First-principles data

oxygen vacancy near the Al$_2$O$_3$/In$_{0.5}$Ga$_{0.5}$As(110) interface, 2.3 Å into the amorphous Al2O3 from interface 1, the upper (110) face of In0.5Ga0.5As against Al2O3, total charge +1, reaction: H in the O vacancy → the vacancy + H on a nearby anion; r²SCAN + harmonic transition-state theory (remark: one path at one site in one model; only H's modes are counted; no tunnelling; not checked against measurements); kinetic isotope effect on the forward rate, hydrogen over deuterium (at 125 °C): 1.8; kinetic isotope effect on the forward rate, hydrogen over deuterium (at 400 °C): 1.6; kinetic isotope effect on the reverse rate, hydrogen over deuterium (at 125 °C): 4.4; kinetic isotope effect on the reverse rate, hydrogen over deuterium (at 400 °C): 2.6
O vacancy in the vicinity of the a-HfO$_2$/a-La$_2$O$_3$ interface, 2.3 Å into the amorphous La2O3 from interface 1, total charge +1, reaction: H in the O vacancy → the vacancy + H on a nearby anion; r²SCAN + harmonic transition-state theory (remark: one path at one site in one model; only H's modes are counted; no tunnelling; not checked against measurements); kinetic isotope effect on the forward rate, hydrogen over deuterium (at 125 °C): 1.4; kinetic isotope effect on the forward rate, hydrogen over deuterium (at 400 °C): 1.4; kinetic isotope effect on the reverse rate, hydrogen over deuterium (at 125 °C): 3.4; kinetic isotope effect on the reverse rate, hydrogen over deuterium (at 400 °C): 2.1
O vacancy near the interface of the (001) face of monoclinic HfO$_2$ on amorphous SiO$_2$, 0.8 Å into the monoclinic HfO2 from interface 2, total charge +2, reaction: H in the O vacancy + H on a nearby anion → the vacancy + H2; r²SCAN + harmonic transition-state theory (remark: one path at one site in one model; only H's modes are counted; no tunnelling; not checked against measurements); kinetic isotope effect on the forward rate, hydrogen over deuterium (at 125 °C): 2.6; kinetic isotope effect on the forward rate, hydrogen over deuterium (at 400 °C): 2.0
C₃≡Si• centre near the nitrided SiO$_2$/4H-SiC interfaces on the polar faces, 0.7 Å into the 4H-SiC from interface 1, the Si face, (0001), of 4H-SiC against nitrided SiO2, total charge 0, reaction: Si-H + HF → Si-F + H2; r²SCAN + harmonic transition-state theory (remark: one path at one site in one model; only H's modes are counted; no tunnelling; not checked against measurements); kinetic isotope effect on the forward rate, hydrogen over deuterium (at 125 °C): 3.1; kinetic isotope effect on the forward rate, hydrogen over deuterium (at 400 °C): 2.1